At the r²SCAN level, a slab cut parallel to the (001) plane of Ga2Y4N (around 15 Å in thickness, indices relative to the ordered structure's axes, outermost Y exchanged for In) (remark: doubtful) shows a density of states within about 0.2 eV of the Fermi energy of 0.349 states/eV per atom.

At the PBEsol level, a (101)-oriented surface of tetragonal AuPtCa4 (space group P4/mmm) (8.1-Å-thick slab) shows a density of states within about 0.2 eV of the Fermi energy of 0.463 states/eV per atom.

According to r²SCAN, a (110)-oriented surface of orthorhombic Rh3V2 (space group Immm) (4.3-Å-thick slab) has a density of states within about 0.2 eV of the Fermi energy of 0.999 states/eV per atom.

According to WC, a (100)-oriented surface of tetragonal NbTa2Ge2 (space group P4/mbm) (10.2-Å-thick slab) has a density of states within about 0.2 eV of the Fermi energy of 0.604 states/eV per atom.

At the HSE12s level, cubic SnNi2Nb (space group Fm-3m) shows a density of states within about 0.2 eV of the Fermi energy of 0.340 states/eV per atom and a Fermi velocity averaged over the Fermi surface of 6.267 10⁵ m/s.

According to SCAN+rVV10, a (110)-oriented surface of tetragonal AuMgBa2 (space group P4/mmm) (11.4-Å-thick slab) has a density of states within about 0.2 eV of the Fermi energy of 0.959 states/eV per atom.

At the AM05 level, a (110)-oriented surface of tetragonal Al4ScY3 (space group P4/mmm) (4.9-Å-thick slab) shows a density of states within about 0.2 eV of the Fermi energy of 0.751 states/eV per atom.

According to PBEsol, a (0001)-oriented surface of rhombohedral Mo4V (space group R-3m) (17.9-Å-thick slab) has a density of states within about 0.2 eV of the Fermi energy of 0.752 states/eV per atom.